Calculated properties

NbWMo2 in Fm-3m, No. 225; DFT (r2SCAN); λ_dip (reflectance) 550 nm; reflectance at the dip minimum 53 %
AgCuZrS3 in Cmcm; r²SCAN shifted to the HSE06 gap; a-axis refractive index at 589 nm 3.65; b-axis refractive index at 589 nm 3.27; refractive index n in the crystallographic c direction at λ = 589 nm 3.80